scandium platinum silicide (Sc₂Pt₃Si₂) (Pbam), wavelength: 633, thickness: 10
functional: r2SCAN, for the best-conducting or the mean polarisation
lowest plasmon energy (best-conducting or mean polarization): 19.29 eV
threshold energy for interband transitions to give ε″ = 1 (most conductive or averaged polarisation): 0.71 eV